The reaction H2S(g) → SH* + H* (dissociative adsorption) at two atoms of one trimer (bare As and bare As) on (111)B-oriented GaAs with a clean 2×2 surface (1.66 nm² simulation cell) was studied in ωB97M-V//r2SCAN+rVV10 (remark: not checked against measurements), where its adsorption energy before reaction (negative if bound) equals -0.23 eV.
a-La2O3/a-HfO2 interface with a nearby oxygen vacancy (4.9 Å into the a-La2O3 layer from interface 1, bonded to 4 La, EF at EV(a-La2O3), reference: O2 molecules) was studied in HISS (remark: one site in one model; not checked against measurements), where its formation energy (charge 0) equals 5.92 eV, its formation energy (charge -1) equals 10.84 eV and its formation energy (charge -2) equals 15.95 eV.
Within r2SCAN, an O atom (bonded to 1 In and 2 Ga; to 2 In and 2 Ga without the defect; 3.89 Å from the defect) at an O vacancy (charge +2; the missing O was bonded to 3 Ga; nearest metals Ga at 2.2 Å, Ga at 2.2 Å, Ga at 2.8 Å, Ga at 2.9 Å and Ga at 3.5 Å) in amorphous In-Ga oxide (In:Ga = 1:1) (remark: such values missed their lab check; a learned potential made the glass) is found to have a quadrupole coupling C_Q of ¹⁷O of 3.76 MHz and a field-gradient asymmetry η of 0.55.
the reaction MoH2(EtCp)2* → MoH2(EtCp)* + (EtCp)* on Mo(110) precovered with 9.1 CO per nm² (periodic surface cell of 1.75 square nanometres) was studied in optB88-vdW//rev-vdW-DF2 (remark: the same calculation in rev-vdW-DF2 missed its lab check on clean surfaces' barriers; the barrier may be far too high, as the path may not begin at the reactant's lowest pose; the barrier may be far too high, as the top wasn't joined to the reactant; no saddle, as the path falls straight to the products), where its energy of the proposed path's top relative to the gas-phase reactant equals -2.04 eV.
gaseous FeOBr (name: bromooxoiron) was studied in G0W0@ωB97X-D3(BJ)//ωB97X-D3(BJ) (remark: not checked against measurements), where its binding energy of occupied level 1 (counted from the highest, with levels of like energy grouped) equals 10.7 eV, its binding energy of occupied level 2 (counted from the highest, with levels of like energy grouped) equals 10.8 eV, its binding energy of occupied level 3 (counted from the highest, with levels of like energy grouped) equals 11.6 eV, its binding energy of occupied level 4 (counted from the highest, with levels of like energy grouped) equals 11.7 eV, its binding energy of occupied level 5 (counted from the highest, with levels of like energy grouped) equals 12.0 eV and its binding energy of occupied level 6 (counted from the highest, with levels of like energy grouped) equals 12.1 eV.
Within r2SCAN+rVV10//rev-vdW-DF2, the surface reaction WBr5(a) → WBr4(a) + Br(a) on the Si termination of tetragonal WSi2(112) in the presence of 5.6 preadsorbed Br atoms per nm² (periodic surface cell of 1.24 square nanometres) (remark: the same calculation in rev-vdW-DF2 missed its lab check on clean surfaces' barriers; the layer has a lower arrangement that the search missed; the surface itself rearranges; the layer rearranges into a lower form than its reference; it binds differently on the clean surface) is found to have an energy of the transition state less that on the clean surface, both relative to the gas of 4.49 eV.
a normal near-interface C-C bond in model 4 of the polar-face SiO2/4H-SiC stack (1.1 Å into the 4H-SiC from interface 1, the Si face, (0001), of 4H-SiC against SiO2, total charge 0, reaction: C-C + H2S → C-SH + H-C) was studied in r2SCAN+rVV10 (remark: one path at one site in one model; an end point may not be fully relaxed; the path dips below its end; not checked against measurements), where its reaction energy (final less initial state) equals 1.48 eV.
A Cl atom (bonded to Nb) of intact adsorbed NbCl5 on bare Rh(111) (coverage 1.01 per nm²) was studied in PBEsol ΔSCF on r2SCAN+rVV10 geometries (remark: not checked against measurements; at best metastable, as a reacted form is lower; a charge-transfer final state, so the main line may lie higher), where its core-level Cl 2p3/2 binding-energy shift (relative to Cl bonded to Nb in gaseous NbCl5, a mean over 5 such atoms, after adding the adsorbate-free surface's work function) equals -2.98 eV.
Within a mean-field microkinetic model on r2SCAN+rVV10//rev-vdW-DF2 (worse than guessing on published processes), thermal Ru ALD (precursor: Ru(acac)2(CO)2, reactant: H2, substrate: Ru(10-11)) (doses: 10 Pa for 2 s then 100 Pa for 10 s, with 5 s purges, acac: acetylacetonate) (remark: this model missed its lab check; the precursor already loosens a ligand as it lands; the model has no sink for the precursor's carbon, so any that stays limits growth; no growth of Ru; that may be false, as this functional puts deposition too far uphill) is found to have a net Ru growth per cycle (200 °C) of 0.00 atoms/nm².
Within LAK on r2SCAN geometries, a Ga atom (bonded to 4 O; 3.65 Å from the defect) at an O vacancy holding two H (charge +2; as one H on metal and a hydroxyl; the missing O was bonded to 1 In, 1 Ga and 1 Zn; nearest metals Ga at 2.1 Å, Zn at 2.2 Å, In at 2.7 Å, Ga at 2.8 Å and Zn at 3.1 Å) in In-Ga-Zn oxide (amorphous, 1:4:1 metal atomic ratio) (remark: such values missed their lab check; a learned potential made the glass) is found to have a quadrupole coupling C_Q of ⁷¹Ga of -11.1 MHz.
Within r2SCAN+rVV10//rev-vdW-DF2, an adlayer of OH on Al/Cu-terminated η2-CuAl(001) (axes b < c < a) (1.23 nm² cell) (remark: not checked against measurements; the surface itself rearranges; lies above a mixture of thinner and denser layers in rev-vdW-DF2) is found to have a mean formation energy per adsorbate (2.4 per nm², against H2O(g) and H2(g)) of -1.50 eV.
CH3CNCH3(ads) → CH3NCCH2(ads) + H(ads) on Al-terminated Ni2Al3(10-11) was studied in rev-vdW-DF2, where its C-H distance in the transition state (breaking bond) equals 1.70 Å, its magnitude of the transition state's imaginary frequency (rigid slab) equals 894 cm-1, its net Bader charge on the adsorbate in the transition state equals -2.48 e and its zero-point correction to the forward barrier equals -0.17 eV.